Calculated properties

crystal & case & theory & remark & result \\
\hline
amorphous indium-zinc oxide (2:1 In:Zn) & In atom (bonded to 5 O; to 6 O without the defect; 2.07 Å from the defect) at an O vacancy (charge +2; the missing O was bonded to 4 In; nearest metals In at 2.0 Å, In at 2.1 Å, In at 2.3 Å, In at 2.6 Å and In at 3.4 Å) & HSE06 on r2SCAN geometries & such values missed their lab check, which had only other elements; a learned potential made the glass & ¹¹⁵In C_Q -329 MHz \\
gas-phase reaction Al(N(CH3)2)F2 → AlF2 + N(CH3)2 & - & a collision-limit estimate on ωB97M(2)//PBE0-D3(BJ) with Lindemann falloff & not checked against measurements & upper-limit log10 k (k in s⁻¹) at 300 °C with 100 Pa of N2 as bath gas -15.9 \\
F⁻ formation from gaseous TiH2F2 by electron-induced ion-pair dissociation, leaving a rearranged TiH2F⁺ fragment & - & ωB97M-V//ωB97X-D3(BJ) & not checked against measurements; unsure, as CCSD(T) disagrees & minimum energy thermochemically required for the reaction at 0 K 10.14 eV \\
Hf0.75Zr0.25O2:Ba (Pca2₁, 3.12% cation-site substitution, 1.56% of O sites vacant for charge balance) & cell and ions relaxed to zero stress, single Hf23Zr8BaO63 SQS cell & DFT (PBEsol) & not checked against measurements & B_VRH 201 GPa; GH 103 GPa \\
Ru_1 on monolayer MoSe2 & unreacted on the surface & DFT (PBEsol) & the same calculation in r2SCAN+rVV10 missed its lab check & adatom binding energy Eb, free-atom reference (positive = bound) 3.34 eV \\
substrate-free Hf0.5Zr0.5O2 film with a thickness of 4 cation layers, cut parallel to the (001) plane of the polar Pca21 crystal & c-axis polarization, plane-by-plane Hf/Zr alternation, 1 extra F⁻ on the + surface and as many F in place of O on the − surface per 26 Å² cell & PBEsol on r2SCAN+rVV10 geometries & not checked against measurements & surface energy per unit area (mean of both faces, relative to the crystal and free HF and H2O at 0 K) 1.02 J/m²; excess energy over the bulk monoclinic (P21/c) polymorph and free HF and H2O molecules at 0 K 475.0 meV per cation; parent-crystal ΔE vs. bulk monoclinic (P21/c) 55.8 meV per cation; vacuum level difference between the polar faces (positive minus negative) -0.95 eV \\
organosilicate glass (SiCOH) with one methyl group to three Si (modelled as Si30C10O55H30) & reaction Si-O + H2 → Si-H + H-O of one molecule with one Si-O bond, at one 1.63 Å bond picked for a low product, with the attacked Si bonded to 3 O and 1 C, and the leaving O to 2 Si at an angle of 145° to the bond & r2SCAN on r2SCAN+rVV10 geometries & the same calculation in r2SCAN+rVV10 missed its lab check on reaction energies; the glass is a bond-switching model & reaction energy relative to the gas-phase molecule and the pristine glass (negative = exothermic) 0.80 eV \\
4H-SiC(0001) with single-bilayer steps and hydrogen passivation everywhere but the reaction site & reaction BH3(g) → BH2* + H* (dissociative adsorption; BH2 goes to the C atom and H to the Si atom) at an atom of a step's edge and a top atom bonded to it (bare C and bare Si), 2.62 nm² simulation cell & r2SCAN+rVV10 & - & length of the newly formed B-C bond in the product 1.55 Å; length of the newly formed H-Si bond in the product 1.49 Å \\